- Au2RuBr6 [R-3]: rev-vdW-DF2 (remark: without LO-TO splitting) highest-frequency Γ mode without LO–TO splitting 230 cm-1